Simulation summary

1. N1 O2(001) surface (P1̄, No. 2): r2SCAN+rVV10 (remark: perhaps lowered by a distortion) surface energy σ 0.1 J/m2
2. As2 Au2 Ca1 Sr1(011̄2) surface (P3̄m1, No. 164): r2SCAN+rVV10 surface energy σ 0.9 J/m2
3. C2 F4 O4 S1(111̄) surface (P2₁/c, No. 14): r2SCAN+rVV10 surface energy σ 0.1 J/m2
4. Fr4 Sn1 Te4(001) surface (I4̄2m, No. 121): r2SCAN+rVV10 surface energy σ 0.2 J/m2
5. Co7 Ge3(010) surface (C2/m, No. 12): r²SCAN surface energy σ 1.6 J/m2
6. Zr4RuSi4 (C2/m), (111) surface: r²SCAN surface energy σ 2.1 J/m2
7. ZrTiCrMn3 (P63mc), (11-21) surface: r²SCAN surface energy σ 2.0 J/m2
8. O2 Te1(011) surface (P2₁/m, No. 11): r2SCAN+D4 surface energy σ 0.3 J/m2
9. MnCo2P (Fm-3m), (210) surface: r²SCAN surface energy σ 1.9 J/m2
10. Ba3 Ge2 Sn4(001) surface (Pnma, No. 62): r²SCAN surface energy σ 0.4 J/m2
11. TiMoCo2Ge2 (I-42d), (112) surface, no spin: r2SCAN+rVV10 (remark: may be polar) surface energy σ 2.6 J/m2
12. F8 Hf1 Li4(111) surface (Pnma, No. 62): r²SCAN surface energy σ 0.5 J/m2
13. Li4AlBO2N2 (Pmmn), (101) surface: r²SCAN surface energy σ 0.8 J/m2
14. Al3 Pt2 Si1(0001) surface (R3m, No. 160): r²SCAN surface energy σ 1.2 J/m2
15. Li3CaCuTe3 (P21/m), (10-2) surface: r2SCAN+rVV10 surface energy σ 0.4 J/m2
16. K5AgS2 (I4/mcm), (103) surface: r²SCAN surface energy σ 0.2 J/m2